DFT results

rev-vdW-DF2 gives the reaction HfCp2N* + H* → HfCpN* + CpH* on Hf/N-terminated HfN(100) (remark: the saddle is only one stage's, and another may be higher; the barrier may be far too high, as the path may not begin at the reactant's lowest pose; DFT didn't follow the whole path) a r(Hf···C) of the scissile bond in the transition structure of 3.13 Å, a carbon-hydrogen distance in the activated complex (bond being formed) of 1.11 Å, an absolute value of the transition-state imaginary frequency, frozen slab of 115 cm^-1, a net charge on the adsorbate at the saddle point (Bader partitioning) of -1.02 e and a ZPE difference between transition state and initial state of 0.15 eV. rev-vdW-DF2 predicts that the reaction Hf(CH3)2Cp2* + H* → Hf(CH3)Cp2* + CH4* on Si-terminated HfSi(210) (axes b < c < a) (remark: the saddle is only one stage's, and another may be higher; DFT didn't follow the whole path) has a r(Hf···C) of the scissile bond in the transition structure of 2.55 Å, a carbon-hydrogen distance in the activated complex (bond being formed) of 1.48 Å, an absolute value of the transition-state imaginary frequency, frozen slab of 1194 cm^-1, a net charge on the adsorbate at the saddle point (Bader partitioning) of 0.04 e and a ZPE difference between transition state and initial state of -0.04 eV.